HSEsol run on Nb2Ru [I4/mmm, #139] finished: computed electronic band gap = 0.0 eV
DD-r²SCANH run on Hf2SnS4Se2 [Cm] finished: computed electronic band gap = 1.4 eV
HSE06 run on MnAu2Ga [Fm-3m, #225], +2.4% uniaxial strain along [110], other dimensions held finished: computed electronic band gap = 0.0 eV
TASK run on MgBeSi2As4 [I-4, #82] finished: computed electronic band gap = 2.0 eV
PBEsol+DMFT run on CrGaV2O8 [C2/m, #12] finished: computed electronic band gap = 2.3 eV
HSE06 run on CdZnTe2 [P3m1, #156], on the lattice of MgZnTe2 finished: computed electronic band gap = 1.7 eV
CAM-B3LYP run on LiAu2BiCl6 [R-3, #148] finished: computed electronic band gap = 6.3 eV
HSE06 run on HfTiZn4Al2 [P-6m2] finished: computed electronic band gap = 0.0 eV
HISS run on hcp Al [P63/mmc, #194] finished: computed electronic band gap = 0.0 eV [expt.: Al (Fm-3m): band gap = 0 eV (a metal, no gap)]
rMS-RPBEl run on CaMgAsO4F [C2/c, #15] finished: computed electronic band gap = 4.4 eV
HSE06+D3(BJ) run on GeSiC2 [P-6m2, #187], -0.5% uniaxial strain along [11-20] finished: computed electronic band gap = 2.1 eV
MS-PBEl run on TiO3 [R-3m, #166] finished: computed electronic band gap = 0.0 eV
DD-RSH-CAM run on C2F6O3 [P-1, #2] finished: computed electronic band gap = 13.2 eV
HSE06 run on ScRhCuSi [F-43m, #216], on the lattice of ScRhCuAl finished: computed electronic band gap = 0.0 eV
HSE06 run on Lu5ScWO12 [P1] finished: computed electronic band gap = 4.4 eV
optB88-vdW run on ZnCdAl2Br8 [P1, #1] finished: computed electronic band gap = 2.7 eV
r2SCAN run on YCsO2 [P63/mmc, #194] (remark: doubtful: two programs disagree under PBEsol) finished: computed electronic band gap = 1.6 eV
PBEsol run on Ta2Si3C5 [P3m1, #156], -2.25% uniaxial strain along [0001], other dimensions held finished: computed electronic band gap = 0.0 eV
HSE06 run on SrGa2B2O7 [R32, #155] finished: computed electronic band gap = 5.7 eV
GW (G0W0 from HSE06) run on K2SrMgP2 [P-4m2] finished: computed electronic band gap = 2.1 eV
DD-RSH-CAM run on MnGeO3 ilmenite finished: computed electronic band gap = 5.1 eV
HSEsol run on Ga2BN2P [Imm2, #44], -1% uniaxial strain along [001] finished: computed electronic band gap = 2.2 eV
LDA run on L21 TaRu2Al finished: computed electronic band gap = 0.0 eV
HSE06 run on Ga6PSb5 [Pmm2, #25] finished: computed electronic band gap = 0.6 eV